Simulation summary

r²SCAN run on Al3GaP2Sb2 in Pm finished: average electron effective mass = 0.41 m_0
PET-OMat-S (machine-learned potential) run on rhombohedral Ti2NiAl3 in R-3m finished: ΔHf = -0.5 eV/atom